At the PBEsol level, the (110) B1 InN surface (film thickness 9.9 Å) shows an average nearest-neighbor distance ⟨d<sub>NN</sub>⟩ of 2.242 Å, a film thickness measured between the outermost atomic centers of 8.133 Å and a min. internuclear distance of 2.187 Å.